Calculated properties

WTaRh6 in P-6m2 | DFT (PBEsol) | lowest optical-branch frequency at the BZ center (negative for an imaginary mode) 107.9 cm-1 | basal-plane ρe-ph at 300 K 14.02 μΩ-cm | ρc (phonon-limited, 300 K) 12.05 μΩ-cm | electron-phonon interaction constant lambda 0.282 | 300 K electron mean free path 10.06 nm
Ni2AuZn in Cmmm | DFT (PBEsol) | lowest optical-branch frequency at the BZ center (negative for an imaginary mode) 60.36 cm-1
Ag2GeTe3 in Cmc21, on the lattice of Ag2SiTe3 | DFT (r2SCAN) | theoretical smallest direct gap 0.363 eV
Mg2LaSi2 in P4/mmm | DFT (LDA) | volume 20.6 Å³/atom
Pb4SnS3TeSe in Imm2 | revPBE0 (remark: doubtful: the cell and its end members may not have kept one structure) | ΔE_mix vs. Imm2 Pb4SnS3Se2 and Imm2 Pb4SnS3Te2 1.057 meV per atom
LiVPtZn in F-43m, at the lattice parameters of LiNbPtZn | hybrid DFT (HSE06) | theoretical smallest direct gap 0.744 eV
Ta6AlGe in Pm-3 | DFT (PBEsol) (remark: without LO-TO splitting) | highest phonon wavenumber at q = 0 (without LO–TO splitting) 299 cm-1
YGe2TaO8 in I-4m2 | DFT (LDA) | harmonic mean of the directional hole effective masses 2.553 m_e
MoO2 in Fm-3m | DFT (PBEsol) | net magnetic moment μ 0.67 μB/atom
ordered Ti1.5Zr1.5Au in R32 | rev-vdW-DF2 | density of electronic states g(E) within roughly 0.2 eV on either side of the Fermi level 1.016 states/eV per atom
SnSi5 in Imm2 | DFT (PBEsol) | transverse wave speed cT in a polycrystalline solid 4.001 km s⁻¹ | θD from elastic constants 471.1 K
CsKNaP in P-3m1 | DFT (LDA) (remark: doubtful: it relaxed to a cell whose proportions differ from the given one's by over 8%) | volume 31.4 Å³/atom